Simulation summary

At the GGA-PBEsol level, In$_{3}$GaAl$_{2}$N$_{6}$ (P3m1, trigonal) (-2% uniaxial deformation along [0001]) shows a hole mass (harmonic mean over directions) of 0.360 m_e, an energy relative to the unstrained cell of 3.982 meV/atom and a uniaxial stress, positive in tension of -4.669 GPa.

At the LDA+U level, ScBi$_{2}$FeO$_{6}$ (R3, rhombohedral) (remark: not the ground state) shows a hole mass (harmonic mean over directions) of 1.546 m_e and a largest spin moment on one atom of 4.199 μB.

At the GGA-PBEsol level, BaCaF$_{4}$ (R$\bar{3}$m, rhombohedral) ((11$\bar{2}$0) in-plane biaxial strain of +1.5%, no out-of-plane cell relaxation) (remark: doubtful) shows a hole mass (harmonic mean over directions) of 3.609 m_e.

At the GGA-PBE level, MgGa$_{2}$S$_{2}$Se$_{2}$ (C2, monoclinic) ((001) in-plane biaxial strain of +1.5%) shows a hole mass (harmonic mean over directions) of 0.523 m_e, an energy relative to the unstrained cell of 2.633 meV/atom and a mean in-plane stress, positive in tension of 1.075 GPa.

At the GGA-PBE level, spinel ZnIn2O4 (Fd-3m) (-1% uniaxial strain along [111]) (remark: doubtful) shows a hole mass (harmonic mean over directions) of 1.657 m_e.

According to GGA-PBE, Zn2InAl3O8 (Cm) (+2% uniaxial strain along [100]) (remark: doubtful) has a hole mass (harmonic mean over directions) of 1.960 m_e.

According to GLLB-SC, Cd$_{3}$ZnSe$_{4}$ (P3m1, trigonal) has a hole mass (harmonic mean over directions) of 0.272 m_e.

At the GGA-PBEsol level, Al2PAs (P-4m2) shows a hole mass (harmonic mean over directions) of 0.281 m_e.